r²SCAN+D3(BJ) predicts that C replacing N (C_N) (site 1 of 8) in trigonal TiMo3N4 (space group P3m1) (C doping level: 4.17%) has an electronic DOS in a window of about ±0.4 eV centered on the Fermi energy of 0.396 states/eV per atom.
mTASK gives P replacing N (P_N) in hexagonal Ti4AlCN2 (space group P63/mmc) (P doping level: 25%) an electronic DOS in a window of about ±0.4 eV centered on the Fermi energy of 0.354 states/eV per atom.
r2SCAN meta-GGA predicts that neutral Zn on the In site (Zn_In) in hexagonal Hf4ZnInN2 (space group P-6m2) (32-atom host supercell) has an electronic DOS in a window of about ±0.4 eV centered on the Fermi energy of 0.314 states/eV per atom.
HSE06 hybrid DFT predicts that Si replacing Ga (Si_Ga) in tetragonal Mg9InGa2 (space group P4/mmm) (substitution level 1/8) has an electronic DOS in a window of about ±0.4 eV centered on the Fermi energy of 0.344 states/eV per atom.
r²SCAN+SOC gives Mo3Se3I (space group R-3) an electronic DOS in a window of about ±0.4 eV centered on the Fermi energy of 0.479 states/eV per atom.
DFT (PBEsol) predicts that Pb replacing Mo (Pb_Mo) (site 2 of 3) in rhombohedral Ti2Mo5 (space group R-3m) (substitution level 1/20) has an electronic DOS in a window of about ±0.4 eV centered on the Fermi energy of 0.806 states/eV per atom.
WC gives cubic NiZnAs (space group F-43m) an electronic DOS in a window of about ±0.4 eV centered on the Fermi energy of 0.418 states/eV per atom.
r²SCAN+SOC predicts that Zr replacing Al (Zr_Al) in hexagonal aluminum diboride (space group P6/mmm) (substitution level 1/18) has an electronic DOS in a window of about ±0.4 eV centered on the Fermi energy of 0.103 states/eV per atom.
r2SCAN meta-GGA predicts that MnPt6Zn5 (space group Cmmm) (remark: not the ground state) has an electronic DOS in a window of about ±0.4 eV centered on the Fermi energy of 0.232 states/eV per atom, a spin polarisation near the Fermi level of -2.00 % and a maximum site-projected spin moment of 4.130 μ_B.
vdW-DF3-opt1 predicts that Na replacing Hf (Na_Hf) in monoclinic hafnium tritelluride (space group P21/m) (substitution level 1/8) has an electronic DOS in a window of about ±0.4 eV centered on the Fermi energy of 0.382 states/eV per atom.
TM gives tetragonal neptunium diarsenide (space group P4/nmm) an electronic DOS in a window of about ±0.4 eV centered on the Fermi energy of 1.200 states/eV per atom, a spin polarisation near the Fermi level of 67.18 % and a maximum site-projected spin moment of 3.020 μ_B. Experiment gives it an ordered moment of 1.45 μB (single crystal, for Np, ferromagnetic phase below 18 K, moments along c, neutron diffraction).
optB88-vdW predicts that VNi4Ga (space group P-1) has an electronic DOS in a window of about ±0.4 eV centered on the Fermi energy of 0.851 states/eV per atom.
r²SCAN+D3(BJ) predicts that Zr2Pd3Te10 (space group P-1) (remark: doubtful: the average over energy may be far from the value at the Fermi level itself, and can even change the other way) has an electronic DOS in a window of about ±0.4 eV centered on the Fermi energy of 0.450 states/eV per atom.
HISS predicts that neutral Ga on the Cu site (Ga_Cu) (next to 7 Cu, 4 Ga and 1 Ge) in monoclinic Cu4GaGe (space group C2/m) (24-atom host supercell) has an electronic DOS in a window of about ±0.4 eV centered on the Fermi energy of 0.164 states/eV per atom.
rVV10 predicts that a neutral missing Se atom (v_Se) (site 2 of 5) in monoclinic Hf4SnSe10 (space group C2/m) (30-atom host supercell) has an electronic DOS in a window of about ±0.4 eV centered on the Fermi energy of 0.157 states/eV per atom.
HSE12s gives neutral Pd on the vanadium site (Pd_V) in tetragonal VPd5Au2 (space group I4/mmm) (32-atom host supercell) (remark: doubtful: a missing or small moment may come from starting with too little spin, or none) an electronic DOS in a window of about ±0.4 eV centered on the Fermi energy of 0.454 states/eV per atom.
WC gives orthorhombic CaCuAl (space group Pnma) an electronic DOS in a window of about ±0.4 eV centered on the Fermi energy of 0.423 states/eV per atom.
DFT-LDA predicts that rhombohedral MgY3Zn4 (space group R-3m) has an electronic DOS in a window of about ±0.4 eV centered on the Fermi energy of 0.645 states/eV per atom.
HSE06 hybrid DFT predicts that cubic Pu4Bi3Sb (space group Pm-3m) has an electronic DOS in a window of about ±0.4 eV centered on the Fermi energy of 1.117 states/eV per atom, a spin polarisation near the Fermi level of 84.40 % and a maximum site-projected spin moment of 5.122 μ_B.
r2SCAN meta-GGA predicts that L12 Pt3Sn (space group Pm-3m) has an electronic DOS in a window of about ±0.4 eV centered on the Fermi energy of 0.318 states/eV per atom.
r²SCAN+SOC gives hexagonal Hf3ZrIn3 (space group P63/m) an electronic DOS in a window of about ±0.4 eV centered on the Fermi energy of 0.650 states/eV per atom.
r2SCAN meta-GGA predicts that Sn replacing Sb (Sn_Sb) in hexagonal Ti2PSb (space group P63/mmc) (substitution level 1/8) has an electronic DOS in a window of about ±0.4 eV centered on the Fermi energy of 0.515 states/eV per atom.
DFT (PBEsol) gives neutral Co on the Pt site (Co_Pt) (next to 4 Co, 4 Fe, 2 Ni and 2 Pt) in orthorhombic Fe3Co2Pt2Ni5 (space group Pmm2) (48-atom host supercell) an electronic DOS in a window of about ±0.4 eV centered on the Fermi energy of 0.852 states/eV per atom, a spin polarisation near the Fermi level of -41.69 %, a cell spin magnetic moment of 63.08 μ_B and a maximum site-projected spin moment of 2.927 μ_B.
DFT (PBEsol) predicts that a neutral Pt-on-Sn antisite in RhPtPdSn (space group Pmmm) (32-atom cell) has an electronic DOS in a window of about ±0.4 eV centered on the Fermi energy of 0.925 states/eV per atom.